First-principles data

Ca3IrO5 (C2/c) by r²SCAN (remark: the magnetic order is undecided) -> magnetic moment 0.0 μB per atom
InWO3 (P-1, No. 2) by r²SCAN -> magnetic moment 0.0 μB per atom
AlCrO4F (Cmc21) by r2SCAN+rVV10 -> magnetic moment 0.0 μB per atom
Cs7(CN)Br6 (Cm, No. 8) by r²SCAN -> magnetic moment 0.0 μB per atom
W2Ge (P4/mmm) by r²SCAN -> magnetic moment 0.0 μB per atom
Mn6W2O9 (P-31m, No. 162) by r2SCAN+U -> magnetic moment 0.0 μB per atom
Cr2WO7 (Cm) by r²SCAN (remark: the magnetic order is undecided) -> magnetic moment 0.4 μB per atom
ZrSn2 (Cmcm, No. 63) by r²SCAN -> magnetic moment 0.0 μB per atom